Computed values

Calculations on a Zn atom (bonded to 4 O; 3.38 Å from the defect) at an O vacancy holding one H (charge +1; as H on metal; the missing O was bonded to 1 In, 1 Ga and 2 Zn; nearest metals Ga at 1.9 Å, Zn at 2.0 Å, In at 2.1 Å, Zn at 2.6 Å and Ga at 3.5 Å) in melt-quenched amorphous InGaZnO<sub>4</sub> (quench rate 270 K/ps) with HSE06 on r²SCAN geometries (remark: such values missed their lab check; a learned potential made the glass) yield a ⁶⁷Zn quadrupole coupling constant (C_Q) of 37.9 MHz.